Calculated properties

crystal  space group  case  method  remark  result
Zr$_8$CN$_2$  C2/m  (010)-oriented surface, film thickness 11.5 Å  r2SCAN+D3(BJ)  -  electron work function 3.01 eV
Mg$_5$TiIr$_6$  Immm  (001)-oriented surface, film thickness 6.5 Å  DFT (PBEsol)  -  electron work function 4.40 eV
Sn2Si9C  P3m1  Co substituting for Si (site 6 of 9), 1 in 27  hybrid DFT (HSE06)  -  density of states within about 0.4 eV of the Fermi energy 0.149 states/eV per atom
Cs2H4AsPO8  C2  -  SevenNet-l3i5 (machine-learned potential)  -  volume per atom 16.1 Å³ per atom
TiTa$_2$V$_3$C$_3$  P3m1  nitrogen incorporated on the carbon sublattice (site 2 of 3), 8.33% N substitution  hybrid DFT (HSE06)  doubtful: differences from other cells or methods may come from unequal k-meshes, smearings or other settings  density of states within about 0.4 eV of the Fermi energy 0.337 states/eV per atom
MoPt$_2$Ag  P4/mmm  neutral antisite platinum on the molybdenum sublattice, 32-atom cell, μ$_i$ = μ$_i$(pure element)  DFT (PBEsol)  -  ΔE$_f$ 0.64 eV
LaY2Mn4Sn4  Immm  -  PET-OMat-S (machine-learned potential)  -  volume per atom 22.9 Å³ per atom
Na$_2$InGaSe$_4$  I$\bar{4}$  -  DFT (PBEsol)  -  m$_e$* 0.20 mₑ